DFT results

Task: estimate the HSE06 result for NiCr2S4 (C2/m).
Answer: computed bandgap energy 1.13 eV